Computed values

InGeAlTe3 (P3m1, No. 156); vdW-DF3-opt1; density of states within about 0.2 eV of the Fermi level 0.259 states/eV per atom
AgIn5 (P4/mmm); r²SCAN; volume 24.3 Å³ per atom
Ag7Cu (Fm-3m, No. 225); PBEsol; density of states within about 0.2 eV of the Fermi level 0.287 states/eV per atom; shear modulus (Hill average) 41.45 GPa; Young's modulus (Hill average) 111.8 GPa; elastic constant C11 152.3 GPa; elastic constant C12 107.7 GPa; elastic constant C44 62.73 GPa
KCu3O2 (P-3m1, No. 164), at the lattice parameters of RbCu3O2; TASK; calculated band gap 2.17 eV
AsVO4 (I4_1/amd, No. 141); DD-PBE0; calculated smallest direct gap 2.232 eV
Cs2HgGeSe4 (I-42m, No. 121); r²SCAN; hole mass (harmonic mean over directions) 0.766 m_e; highest zone-centre vibration of the computed cell 266.1 cm⁻¹
CuHf2Bi3 (P-4m2, No. 115); vdW-DF-cx (remark: without LO-TO splitting); highest zone-center phonon frequency 154 cm⁻¹
tetragonal hafnia, under +3.6% shear between [001] and [110]; r²SCAN; calculated band gap 5.31 eV [expt.: HfO2 (phase not stated): band gap 6.0 eV (gate dielectric)]
Al3AsSb2 (Pmm2, No. 25); HSE06; calculated band gap 1.33 eV
GaAl3PAs3 (Amm2, No. 38); M05-2X; calculated smallest direct gap 4.048 eV
In2Ga2PAs3 (P3m1, No. 156), uniaxial strain ε = +3.6% along [0001]; LDA (remark: without LO-TO splitting); highest zone-center phonon frequency 316 cm⁻¹
Ta2NbIr (Fm-3m, No. 225); PBEsol; formation energy -0.39 eV per atom
CaPbCdO2I2 (Cm, No. 8); r²SCAN; calculated band gap 3.17 eV
GaSi2HS (P3m1, No. 156); HSE06; calculated band gap 1.97 eV
Mn2IrGe (P4/mmm, No. 123); PET-OMat-S (machine-learned potential); elastic constant C44 90.62 GPa; Poisson's ratio (Hill average) 0.285; longitudinal speed of sound in a polycrystal 4.504 km/s; transverse speed of sound in a polycrystal 2.470 km/s; elastic Debye temperature 345.1 K
Ba2ZnIn3 (Cm, No. 8); r2SCAN+SOC; volume 31.0 Å³ per atom